When Ti(CH3CH(CH2)O)(CH3CH(CH3)O)3 adsorbed on Si/Ti-terminated C54-TiSi2(131) (axes a < b < c) is calculated with rev-vdW-DF2, the shortest Ti–Si bond length between adsorbate and surface is 2.79 Å, the shortest bond between an Ti atom of the adsorbate and an Ti atom of the surface is 3.06 Å, the shortest C–Si bond length between adsorbate and surface is 1.98 Å, the shortest C–Ti bond length between adsorbate and surface is 2.58 Å, the shortest H–Ti bond length between adsorbate and surface is 2.05 Å and the shortest O–Si bond length between adsorbate and surface is 1.77 Å.